DFT results

When Gd2Si2O7 (P21/c) is calculated with GGA-PBEsol, the largest spin moment on one atom is 6.861 μB.
When the (010) surface of ScNb2O6 (P21/c) (9.5 Å film) is calculated with r²SCAN, the mean distance to the nearest neighbour is 1.920 Å, the distance between the film's outermost nuclei is 9.309 Å and the shortest distance between two atoms is 1.815 Å.
When Y2NiSi3 (P6/mmm, No. 191) is calculated with HSE, the density of states within about 0.4 eV of the Fermi level is 0.300 states/eV per atom.
We ran r2SCAN+D4+SOC on ZnSe (11-20) (R3m, No. 160) (4.0 Å film) (remark: doubtful: it includes the strain energy of another functional's geometry) and found that its surface energy is 0.41 J/m². In experiments on ZnSe (F-43m), the surface energy is 0.6 J/m² ((110) face, fracture energy, fracture experiments).
When TaNb2Ge2 (P4/mbm, No. 127) is calculated with r²SCAN, the density of states within about 0.4 eV of the Fermi level is 0.505 states/eV per atom.
When PbSnTe2 (R-3m, No. 166) is calculated with HSE, the calculated band gap is 0.69 eV.
We ran vdW-DF on ScInZnSe3 (1 1 0) (Cmcm, No. 63) (3.7 Å film) and found that its electron affinity is 3.63 eV.
We ran HSE on a (001) film of Sr2Sn (about 10 Å thick) and found that its electron affinity is 2.21 eV.
When a neutral Ru vacancy in Ru2CoPtAl4 (Cmmm) (32-atom cell, from the pure elements) is calculated with PET-OMat-S (machine-learned potential), the formation energy is 1.91 eV.
We ran r²SCAN on neutral Mg on the Ga site (Mg_Ga) (site 1 of 2) in MgGa2HfO6 (R3, No. 146) (40-atom cell) and found that its mean outward shift of the defect site's first shell of neighbours is 0.060 Å and its largest shift of a host atom is 0.088 Å.
We ran r2SCAN+SOC on neutral Cu on the Rh site (Cu_Rh) (site 1 of 2) in Rh3Cu (I4/mmm, No. 139) (32-atom cell, Cu-rich) and found that its formation energy is 0.53 eV.
We ran GGA-PBEsol on ThCr2Si2-type NpFe2Ge2 (1 0 0) (4.0 Å film) (remark: doubtful) and found that its surface energy is 1.16 J/m².
We ran HISS on Rh3NiAl4 (P4/mmm, No. 123) and found that its density of states within about 0.4 eV of the Fermi level is 0.233 states/eV per atom.
We ran MS-B86bl on neutral Ni on the Nb site (Ni_Nb) in NbNi5 (F-43m, No. 216) (24-atom cell, Nb-rich) (remark: doubtful: it includes the strain energy of another functional's geometry) and found that its formation energy is 3.42 eV.
We ran r²SCAN on Ba4InO (0 0 1) (I41/a, No. 88) (9.0 Å film) and found that its mean distance to the nearest neighbour is 2.697 Å, its distance between the film's outermost nuclei is 7.392 Å and its shortest distance between two atoms is 2.481 Å.
We ran GGA-PBEsol on FePtNi2 (1 0 0) (I-4m2, No. 119) (7.3 Å film) and found that its net magnetic moment is 1.18 μB per atom.